Simulation summary

PtPdSi$_{2}$ (Pmn2$_{1}$, no. 31), ε$_{biax}$ = -3% in the (001) plane; DFT-PBE; d$_{max}$ from Si to its first coordination shell: 2.753 Å; out-of-plane strain normal to (001): 3.358 %
ordered NiGe$_{0.5}$Si$_{0.5}$ (Pmm2, no. 25), uniaxial strain ε = -1% along [100]; DFT-PBE; d$_{max}$ from Si to its first coordination shell: 2.773 Å; mean ε$_{trans}$: 0.481 %
TiTaSiGe (Pmmm, no. 47); DFT-PBEsol; d$_{max}$ from Si to its first coordination shell: 3.004 Å
GeSi2O6 (C222); DFT-PBE; d$_{max}$ from Si to its first coordination shell: 1.627 Å
GeSiCSn (Pmn2$_{1}$, no. 31), uniaxial strain ε = -3% along [100]; DFT-PBEsol; d$_{max}$ from Si to its first coordination shell: 1.860 Å; mean ε$_{trans}$: 0.499 %
HfTi$_{2}$SiO$_{8}$ (Pm, no. 6), uniaxial strain ε = -1.5% along [010]; DFT-r2SCAN; d$_{max}$ from Si to its first coordination shell: 1.874 Å; mean ε$_{trans}$: 0.461 %
SiO$_{2}$ (silica) (P1, no. 1), ε$_{biax}$ = +1% in the (001) plane; DFT-PBEsol; d$_{max}$ from Si to its first coordination shell: 1.654 Å; out-of-plane strain normal to (001): -1.058 %
SnGe$_{3}$Si$_{2}$N$_{8}$ (Imm2, no. 44), ε$_{biax}$ = +2% in the (001) plane; DFT-PBEsol; d$_{max}$ from Si to its first coordination shell: 2.001 Å; out-of-plane strain normal to (001): -1.895 %
HfTa$_{2}$Si$_{6}$ (C222, no. 21), ε$_{biax}$ = +1.6% in the (010) plane; DFT-PBE; d$_{max}$ from Si to its first coordination shell: 3.409 Å; out-of-plane strain normal to (010): -0.539 %
MoPt$_{2}$Si$_{3}$ (Pmc2$_{1}$, no. 26); DFT-PBE; d$_{max}$ from Si to its first coordination shell: 2.732 Å
Ge4Si (Imma), -1.5% biaxial strain in the (001) plane; DFT-PBEsol; d$_{max}$ from Si to its first coordination shell: 2.398 Å; out-of-plane strain normal to (001): 1.151 %
ZnSiO3 (Cm), +2% uniaxial strain along [001]; DFT-PBEsol; d$_{max}$ from Si to its first coordination shell: 1.872 Å; mean ε$_{trans}$: -0.829 %
Pd3Ni5Si8 (Cm), +3% uniaxial strain along [001]; DFT-PBE; d$_{max}$ from Si to its first coordination shell: 2.764 Å; mean ε$_{trans}$: -1.180 %
FeCrSiGe (P2$_{1}$, no. 4), ε$_{biax}$ = +0.5% in the (100) plane; DFT-PBEsol; d$_{max}$ from Si to its first coordination shell: 2.591 Å; out-of-plane strain normal to (100): -0.328 %
Si$_{5}$C$_{3}$ (Pm, no. 6), at 3 GPa; DFT-r2SCAN; d$_{max}$ from Si to its first coordination shell: 2.744 Å; volumetric strain: -2.090 %
Si5C4Ge (Cm), +0.5% uniaxial strain along [100]; DFT-PBEsol; d$_{max}$ from Si to its first coordination shell: 1.969 Å; mean ε$_{trans}$: -0.099 %
Ru$_{5}$Si$_{3}$ (Pbam, no. 55), ε$_{biax}$ = +0.8% in the (001) plane; DFT-PBEsol; d$_{max}$ from Si to its first coordination shell: 3.103 Å; out-of-plane strain normal to (001): -0.709 %
Si$_{4}$C$_{3}$Ge (Pmm2, no. 25), at 8 GPa; rev-vdW-DF2; d$_{max}$ from Si to its first coordination shell: 2.414 Å; volumetric strain: -8.659 %
MnP-type NiSi (Pnma), at 2 GPa; DFT-r2SCAN; d$_{max}$ from Si to its first coordination shell: 2.636 Å; volumetric strain: -1.101 %
Sn$_{2}$GeSiO$_{8}$ (Imm2, no. 44), ε$_{biax}$ = -2.4% in the (001) plane; DFT-PBE; d$_{max}$ from Si to its first coordination shell: 1.917 Å; out-of-plane strain normal to (001): 1.512 %
CoNi$_{4}$Si$_{10}$ (Immm, no. 71), ε$_{biax}$ = -2.4% in the (001) plane; DFT-PBEsol; d$_{max}$ from Si to its first coordination shell: 2.347 Å; out-of-plane strain normal to (001): 2.067 %
Co$_{4}$NiSi$_{10}$ (Immm, no. 71), at 8 GPa; DFT-r2SCAN; d$_{max}$ from Si to its first coordination shell: 2.648 Å; volumetric strain: -3.693 %
Si$_{7}$C (Amm2, no. 38), ε$_{biax}$ = -3.6% in the (001) plane; DFT-r2SCAN; d$_{max}$ from Si to its first coordination shell: 2.359 Å; out-of-plane strain normal to (001): 2.573 %
GeSi$_{2}$C$_{2}$Sn (Cm, no. 8), ε$_{biax}$ = +0.75% in the (100) plane; DFT-PBE; d$_{max}$ from Si to its first coordination shell: 2.041 Å; out-of-plane strain normal to (100): -0.310 %